Q: What does a mean-field microkinetic model on rev-vdW-DF2 (worse than guessing on published processes) give for thermal ALD of NiSi2 on Si-terminated NiSi2(111) from Ni(iPr-dad)2, then SiCl4, then H2 (doses: 10 Pa for 2 s then 100 Pa for 10 s then 100 Pa for 10 s, with 5 s purges, iPr-dad: 1,4-diisopropyl-1,4-diazabutadiene) (remark: this model missed its lab check; growth from the precursor alone may be false; the model has no sink for the precursor's carbon, so any that stays limits growth; no growth of NiSi2, with solid C favoured; that may be false, as this functional puts deposition too far uphill; not yet steady)?
A: The net Ni gain per ALD cycle at a substrate temperature of 300 °C is 0.066 atoms/nm² and the net Si gain per ALD cycle at a substrate temperature of 300 °C is 0.053 atoms/nm².

Task: estimate the a mean-field microkinetic model on RPBE//rev-vdW-DF2 (worse than guessing on published processes) result for the three-pulse thermal ALD process for NiSi with Ni(CH₂CHCH₂)₂ first, SiH₄ second and H₂ third on Ni- and Si-co-terminated NiSi(111) (doses: 10 Pa for 2 s then 100 Pa for 10 s then 100 Pa for 10 s, with 5 s purges) (remark: this model missed its lab check; growth from the precursor alone may be false; the model has no sink for the precursor's carbon, so any that stays limits growth; no growth of NiSi; that may be false, as this functional puts deposition too far uphill).
Answer: net Ni gain per ALD cycle at a substrate temperature of 100 °C 0.00 atoms/nm² and net Si gain per ALD cycle at a substrate temperature of 100 °C 0.00 atoms/nm²

Q: What does a mean-field microkinetic model on RPBE//rev-vdW-DF2 (worse than guessing on published processes) give for thermal ALD of Ni2Si on Ni-terminated δ-Ni2Si(100) (axes b < a < c) from NiCp2, then SiH4, then H2 (doses: 10 Pa for 2 s then 100 Pa for 10 s then 100 Pa for 10 s, with 5 s purges) (remark: this model missed its lab check; the model has no sink for the precursor's carbon, so any that stays limits growth; saturation is unsure, as dense layers rebuild the surface; no growth of Ni2Si; that may be false, as this functional puts deposition too far uphill)?
A: The net Ni gain per ALD cycle at a substrate temperature of 400 °C is 0.00 atoms/nm² and the net Si gain per ALD cycle at a substrate temperature of 400 °C is 0.00 atoms/nm².